DFT results

SrH2CaO2BrCl (Cm) | MACE-MPA-0 (machine-learned potential) | G_VRH 7.42 GPa | VRH-averaged elastic modulus E 20.21 GPa | Poisson's ratio (Hill) 0.363 | aggregate compressional wave velocity VP 3.418 km s⁻¹ | polycrystalline shear wave velocity 1.587 km s⁻¹ | Debye temperature from elastic constants 197.6 K
SnSi3Ge6 (Cm) | PET-OMAD-S (machine-learned potential) | G_VRH 39.10 GPa | VRH-averaged elastic modulus E 98.17 GPa | largest normal-mode wavenumber at the simulation cell's Brillouin-zone center 386.4 1/cm | mixing enthalpy with respect to Imm2 SnGe9 and Imm2 SnSi9 12.66 meV per atom | Poisson's ratio (Hill) 0.255 | Vickers hardness HV from an empirical formula 5.905 GPa
Al1 B1 Ga1 P2 Sb1 (C2, monoclinic) | DFT-PBEsol | G_VRH 49.20 GPa | VRH-averaged elastic modulus E 124.0 GPa | largest normal-mode wavenumber at the simulation cell's Brillouin-zone center 602.1 1/cm | mixing enthalpy with respect to Imm2 GaAlBP3 and Imm2 GaAlBSb3 71.53 meV per atom | Poisson's ratio (Hill) 0.260 | Vickers hardness HV from an empirical formula 7.430 GPa
LaYTe2F2 (P2/m) | PET-MAD-S 1.6 (machine-learned potential) | G_VRH 21.41 GPa | VRH-averaged elastic modulus E 57.11 GPa | largest normal-mode wavenumber at the simulation cell's Brillouin-zone center 407.4 1/cm | Poisson's ratio (Hill) 0.334 | aggregate compressional wave velocity VP 3.969 km s⁻¹ | polycrystalline shear wave velocity 1.982 km s⁻¹
ordered K0.5Na0.5AlSi (P4mm, tetragonal) | MACE-MPA-0 (machine-learned potential) | G_VRH 18.13 GPa | VRH-averaged elastic modulus E 46.28 GPa | elastic tensor component C11 63.56 GPa | elastic tensor component C12 19.44 GPa | elastic tensor component C13 23.30 GPa | elastic tensor component C33 51.45 GPa
hexagonal WSi2 | DFT-r2SCAN | G_VRH 164.9 GPa | VRH-averaged elastic modulus E 401.7 GPa | elastic tensor component C11 463.8 GPa | elastic tensor component C12 82.49 GPa | elastic tensor component C13 150.6 GPa | elastic tensor component C33 445.7 GPa; vs experiment: WSi2 (I4/mmm): shear modulus = 204 GPa, Young's modulus = 468 GPa
F6 Ir1 Zn1 (R-3, rhombohedral) | MACE-MPA-0 (machine-learned potential) | G_VRH 20.99 GPa | VRH-averaged elastic modulus E 49.96 GPa | elastic tensor component C11 48.05 GPa | elastic tensor component C12 0.95 GPa | elastic tensor component C13 23.97 GPa | elastic tensor component C33 69.28 GPa
Ba1 Li2 S4 Si1 (I-42m, tetragonal) | PET-MAD-S 1.6 (machine-learned potential) | G_VRH 24.30 GPa | VRH-averaged elastic modulus E 61.71 GPa | elastic tensor component C11 80.84 GPa | elastic tensor component C12 32.45 GPa | elastic tensor component C13 29.84 GPa | elastic tensor component C33 61.03 GPa
Mn1 S1 Te1 (F-43m, cubic) | DFT-PBEsol | G_VRH 38.70 GPa | VRH-averaged elastic modulus E 98.49 GPa | elastic tensor component C11 113.2 GPa | elastic tensor component C12 51.64 GPa | elastic tensor component C44 45.10 GPa | Poisson's ratio (Hill) 0.273
Al1 Co1 Ru1 Ta1 (P4mm, tetragonal) | PET-OMat-S (machine-learned potential) | G_VRH 83.02 GPa | VRH-averaged elastic modulus E 218.7 GPa | elastic tensor component C11 286.1 GPa | elastic tensor component C12 164.8 GPa | elastic tensor component C13 148.4 GPa | elastic tensor component C33 301.8 GPa
Na3TaSe4 (I-42m) | DFT-HSE06 | G_VRH 5.28 GPa | VRH-averaged elastic modulus E 14.56 GPa | elastic tensor component C11 27.63 GPa | elastic tensor component C12 16.34 GPa | elastic tensor component C13 17.04 GPa | elastic tensor component C33 24.92 GPa
In2 S2 Se2 Sr1 (Cccm, orthorhombic) | PET-MAD-S 1.6+D3(BJ) (machine-learned potential) | G_VRH 20.95 GPa | VRH-averaged elastic modulus E 52.84 GPa | Poisson's ratio (Hill) 0.261 | aggregate compressional wave velocity VP 3.713 km s⁻¹ | polycrystalline shear wave velocity 2.111 km s⁻¹ | Debye temperature from elastic constants 232.3 K
Ag1 Al4 Pt2 Rh1 (P4mm, tetragonal) | PET-OMat-S (machine-learned potential) | G_VRH 32.24 GPa | VRH-averaged elastic modulus E 90.10 GPa | elastic tensor component C11 165.3 GPa | elastic tensor component C12 156.7 GPa | elastic tensor component C13 125.6 GPa | elastic tensor component C33 172.0 GPa
Cu4 Pd1 Sr1 (P-6m2, hexagonal) | PET-OMat-S (machine-learned potential) | G_VRH 36.02 GPa | VRH-averaged elastic modulus E 94.96 GPa | elastic tensor component C11 120.2 GPa | elastic tensor component C12 59.83 GPa | elastic tensor component C13 67.07 GPa | elastic tensor component C33 165.9 GPa
BaGaInS4 (P4/nbm) | SevenNet-0 (machine-learned potential) | G_VRH 13.25 GPa | VRH-averaged elastic modulus E 34.15 GPa | elastic tensor component C11 40.93 GPa | elastic tensor component C12 16.09 GPa | elastic tensor component C13 14.31 GPa | elastic tensor component C33 80.13 GPa
In2 O7 Ti2 (C2/m, monoclinic) | SevenNet-0 (machine-learned potential) | G_VRH 37.23 GPa | VRH-averaged elastic modulus E 101.3 GPa | Poisson's ratio (Hill) 0.361 | aggregate compressional wave velocity VP 6.056 km s⁻¹ | polycrystalline shear wave velocity 2.828 km s⁻¹ | Debye temperature from elastic constants 391.6 K
AlRh2NiC (P4/mmm) | MACE-MPA-0 (machine-learned potential) | G_VRH 74.97 GPa | VRH-averaged elastic modulus E 201.1 GPa | elastic tensor component C11 351.6 GPa | elastic tensor component C12 145.5 GPa | elastic tensor component C13 133.9 GPa | elastic tensor component C33 372.0 GPa
Ba2 In2 O5 (P4/mmm, tetragonal) | DFT-PBEsol | G_VRH 28.66 GPa | VRH-averaged elastic modulus E 78.80 GPa | elastic tensor component C11 160.1 GPa | elastic tensor component C12 151.5 GPa | elastic tensor component C13 59.08 GPa
Li1 Se1 Te1 Y1 (P3m1, trigonal) | PET-MAD-S 1.6 (machine-learned potential) | G_VRH 13.76 GPa | VRH-averaged elastic modulus E 36.53 GPa | elastic tensor component C11 70.71 GPa | elastic tensor component C12 22.96 GPa | elastic tensor component C13 20.60 GPa | elastic tensor component C33 51.34 GPa
Al1 Cu1 Mg1 S4 Zn1 (I-4, tetragonal) | PET-MAD-S 1.6 (machine-learned potential) | G_VRH 29.77 GPa | VRH-averaged elastic modulus E 78.64 GPa | largest normal-mode wavenumber at the simulation cell's Brillouin-zone center 421.4 1/cm | Poisson's ratio (Hill) 0.321 | aggregate compressional wave velocity VP 5.891 km s⁻¹ | polycrystalline shear wave velocity 3.027 km s⁻¹
ordered Mg0.875Zn0.125 (Fm-3m, cubic) | PET-MAD-S 1.6 (machine-learned potential) | G_VRH 16.54 GPa | VRH-averaged elastic modulus E 43.60 GPa | elastic tensor component C11 49.38 GPa | elastic tensor component C12 35.14 GPa | elastic tensor component C44 28.76 GPa | Poisson's ratio (Hill) 0.318
Al2 La1 O6 Y1 (R-3, rhombohedral) | SevenNet-l3i5 (machine-learned potential) | G_VRH 55.88 GPa | VRH-averaged elastic modulus E 146.6 GPa | elastic tensor component C11 232.8 GPa | elastic tensor component C12 95.87 GPa | elastic tensor component C13 67.76 GPa | elastic tensor component C33 242.3 GPa
Mg3Hf2TiIr3Ga3 (Imm2) | MACE-MPA-0+D3(BJ) (machine-learned potential) | G_VRH 50.52 GPa | VRH-averaged elastic modulus E 138.7 GPa | largest normal-mode wavenumber at the simulation cell's Brillouin-zone center 371.2 1/cm | mixing enthalpy with respect to F-43m MgTiIrGa and F-43m MgHfIrGa -2.302 meV per atom | Poisson's ratio (Hill) 0.373 | aggregate compressional wave velocity VP 4.710 km s⁻¹
Ag1 Al1 Mg1 (Cmcm, orthorhombic) | PET-OMAD-S (machine-learned potential) | G_VRH 35.86 GPa | VRH-averaged elastic modulus E 91.87 GPa | Poisson's ratio (Hill) 0.281 | aggregate compressional wave velocity VP 4.938 km s⁻¹ | polycrystalline shear wave velocity 2.725 km s⁻¹ | Debye temperature from elastic constants 343.4 K
Rh2 Ta1 Ti5 (P-4m2, tetragonal) | MACE-MPA-0 (machine-learned potential) | G_VRH 22.26 GPa | VRH-averaged elastic modulus E 63.59 GPa | elastic tensor component C11 167.2 GPa | elastic tensor component C12 146.6 GPa | elastic tensor component C13 128.9 GPa | elastic tensor component C33 182.5 GPa
In2SeMoO8 (Cmmm) | DFT-PBEsol | G_VRH 71.64 GPa | VRH-averaged elastic modulus E 186.6 GPa | Poisson's ratio (Hill) 0.302 | aggregate compressional wave velocity VP 6.433 km s⁻¹ | polycrystalline shear wave velocity 3.424 km s⁻¹ | Debye temperature from elastic constants 496.7 K
BaAlSnH (P3m1) | DFT-PBEsol | G_VRH 33.74 GPa | VRH-averaged elastic modulus E 80.32 GPa | elastic tensor component C11 114.7 GPa | elastic tensor component C12 26.76 GPa | elastic tensor component C13 22.27 GPa
In2PbGeTe2 (Cm) | rVV10 | G_VRH 12.07 GPa | VRH-averaged elastic modulus E 31.47 GPa | Poisson's ratio (Hill) 0.304
Ag1 Li2 Na3 Sb2 (P3m1, trigonal) | DFT-PBEsol | G_VRH 15.99 GPa | VRH-averaged elastic modulus E 40.44 GPa | largest normal-mode wavenumber at the simulation cell's Brillouin-zone center 346.4 1/cm | Poisson's ratio (Hill) 0.265 | aggregate compressional wave velocity VP 3.595 km s⁻¹ | polycrystalline shear wave velocity 2.033 km s⁻¹
BeMg3S3Se (R3m) | PET-OMat-S (machine-learned potential) | G_VRH 17.97 GPa | VRH-averaged elastic modulus E 48.70 GPa | elastic tensor component C11 78.80 GPa | elastic tensor component C12 44.18 GPa | elastic tensor component C13 36.61 GPa | elastic tensor component C33 116.2 GPa
monoclinic wolframite ScNbO4 | DFT-r2SCAN | G_VRH 69.19 GPa | VRH-averaged elastic modulus E 183.9 GPa | Poisson's ratio (Hill) 0.329 | aggregate compressional wave velocity VP 7.541 km s⁻¹ | polycrystalline shear wave velocity 3.804 km s⁻¹
Ag3 Se4 Ti1 (P-43m, cubic) | MACE-MPA-0 (machine-learned potential) | G_VRH 7.61 GPa | VRH-averaged elastic modulus E 19.56 GPa | elastic tensor component C11 28.37 GPa | elastic tensor component C12 8.64 GPa | elastic tensor component C44 6.39 GPa | Poisson's ratio (Hill) 0.286